Simulation summary

V4CaNa2O12 (P4/nbm, no. 125)
functional: GGA-PBEsol
E_form: -2.52 eV/atom

CdAgSb (F-43m, no. 216), (110) facet, 9.3 Å thick
functional: PET-OMAD-S (machine-learned potential)
specific surface energy: 0.59 J m-2

LiAuTe4 (P2/c, no. 13), (010) facet, 13.1 Å thick
functional: GGA-PBEsol
specific surface energy: 0.28 J m-2

LiPt6Pd (P4/mmm), neutral B interstitial, 32-atom cell, from the pure elements
functional: RPBE
remark: doubtful: it includes the strain energy of another functional's geometry
formation energy E_f: -0.36 eV

fluorite-type CoSi2, (110) facet, 7.5 Å thick
functional: GGA-PBEsol
avg. NN distance rNN: 2.285 Å
slab thickness between the outermost nuclei: 5.689 Å
min. internuclear distance: 2.281 Å

InGaN2 (P3m1), B substituting for Ga, 1 in 9
functional: GGA-PBE
energy of substitution: 1.35 eV

Sb2S3 (C2/m, no. 12), Bi at the S position (BiS) (3-fold site), on 1 of 18 sublattice sites
functional: PBE+D3(BJ)
energy of substitution: 1.35 eV

TiPtNiAl3 (Amm2), (010) surface, 5.8 Å film
functional: GGA-PBEsol
work function Φ: 4.49 eV